DFT results

[rev-vdW-DF2] adsorbed SiH2OC(CF3)(CHC(CF3)(O)) on Ir(111) (remark: a pose with a barely broken bond is lower; some starts fell apart, so it may be short-lived): shortest interfacial O–Ir bond, adsorbate O to surface Ir = 2.03 Å, shortest interfacial C–Ir bond, adsorbate C to surface Ir = 2.15 Å, shortest interfacial Si–Ir bond, adsorbate Si to surface Ir = 2.35 Å, longest intra-adsorbate O-C bond length = 1.38 Å, max. C-C bond length (adsorbate) = 1.54 Å, intra-adsorbate O–Si bond length = 1.69 Å